Simulation summary

Crystal; Case; Functional; Remark; Initial-state Zn 1s core-level shift (CLS) from the mean Zn binding energy in the defect-free film [eV]; Zn 1s binding energy shift without final-state effects, relative to the same atom in the absence of the defect [eV]
non-crystalline In–Ga–Zn oxide with [In]:[Ga]:[Zn] = 1:1:4; "Zn atom (bonded to 5 O; 3.31 Å from the defect) at an O vacancy holding one H (charge +1; as H on metal; the missing O was bonded to 1 In, 1 Ga and 2 Zn; nearest metals Ga at 1.9 Å, Zn at 2.0 Å, In at 2.5 Å, Zn at 2.6 Å and Zn at 3.3 Å)"; r2SCAN meta-GGA; "not checked against measurements; a learned potential made the glass; without the cell's charged background, about 0.2 eV higher per unit of positive charge; with the core hole its sign may differ"; -0.01; 0.07
amorphous InGaZnO4 (cooled at 270 K/ps); "Zn atom (with a share of the trapped electrons; neighbours O at 2.02, 2.04 and 2.19 Å; nearest metal Ga at 2.64 Å; 1.73 Å from the defect) at an O vacancy (charge 0; the missing O was bonded to 1 In, 2 Ga and 1 Zn; nearest metals Ga at 1.5 Å, Zn at 1.7 Å, Ga at 2.4 Å, In at 2.5 Å and In at 3.5 Å)"; r2SCAN meta-GGA; "not checked against measurements; a learned potential made the glass; with the core hole its sign may differ"; 0.59; 0.56
indium zinc oxide (amorphous, 1 In per 1 Zn); "Zn atom (bonded to 4 O; 3.76 Å from the defect) at an O vacancy holding one H (charge +1; as H on metal; the missing O was bonded to 2 In and 1 Zn; nearest metals In at 2.0 Å, Zn at 2.1 Å, In at 2.2 Å, In at 3.1 Å and Zn at 3.7 Å)"; r2SCAN meta-GGA; "not checked against measurements; a learned potential made the glass; without the cell's charged background, about 0.2 eV higher per unit of positive charge; with the core hole its sign may differ"; -0.23; 0.01
amorphous In-Ga-Zn oxide (In:Ga:Zn = 1:1:2); "Zn atom (bonded to 5 O; 3.33 Å from the defect) at interstitial H (charge +1; as a hydroxyl; nearest metals In at 2.5 Å, In at 2.6 Å, Zn at 2.7 Å, In at 2.8 Å and Zn at 2.8 Å)"; r2SCAN meta-GGA; "not checked against measurements; a learned potential made the glass; without the cell's charged background, about 0.2 eV higher per unit of positive charge; with the core hole its sign may differ"; -0.12; 0.06
non-crystalline In–Ga–Zn oxide with [In]:[Ga]:[Zn] = 1:3:6; "Zn atom (bonded to 5 O; 2.93 Å from the defect) at interstitial H (charge -1; as a hydroxyl; nearest metals Zn at 2.3 Å, Zn at 2.4 Å, Ga at 2.4 Å, Zn at 2.7 Å and Zn at 2.9 Å)"; r2SCAN meta-GGA; "not checked against measurements; a learned potential made the glass; metals trap two of the electrons, and in HSE06 such forms are almost never as stable as charge +1; without the cell's charged background, about 0.2 eV higher per unit of positive charge; with the core hole its sign may differ"; -0.38; 0.20
amorphous In-Zn oxide (In:Zn = 1:2); "Zn atom (bonded to 4 O; 2.51 Å from the defect) at an O vacancy holding two H (charge +2; as one H on metal and a hydroxyl; the missing O was bonded to 2 In and 2 Zn; nearest metals Zn at 1.9 Å, In at 2.0 Å, In at 2.3 Å, Zn at 3.0 Å and Zn at 3.5 Å)"; r2SCAN meta-GGA; "not checked against measurements; a learned potential made the glass; without the cell's charged background, about 0.2 eV higher per unit of positive charge; with the core hole its sign may differ"; 0.10; 0.28
amorphous In-Ga-Zn oxide (In:Ga:Zn = 5:1:6); "Zn atom (bonded to 5 O; 3.85 Å from the defect) at an O vacancy (charge +2; the missing O was bonded to 2 In and 1 Ga; nearest metals In at 2.2 Å, Ga at 2.5 Å, Zn at 3.2 Å, Zn at 3.3 Å and In at 3.3 Å)"; r2SCAN meta-GGA; "not checked against measurements; a learned potential made the glass; includes a lasting rearrangement of the glass; without the cell's charged background, about 0.2 eV higher per unit of positive charge; with the core hole its sign may differ"; 0.00; 0.17
non-crystalline In–Ga–Zn oxide with [In]:[Ga]:[Zn] = 2:1:3; "Zn atom (bonded to 4 O; 3.49 Å from the defect) at interstitial H (charge +1; as a hydroxyl; nearest metals In at 2.3 Å, Zn at 2.5 Å, In at 2.6 Å, Zn at 3.0 Å and In at 3.1 Å)"; r2SCAN meta-GGA; "not checked against measurements; a learned potential made the glass; without the cell's charged background, about 0.2 eV higher per unit of positive charge; with the core hole its sign may differ"; -0.02; 0.07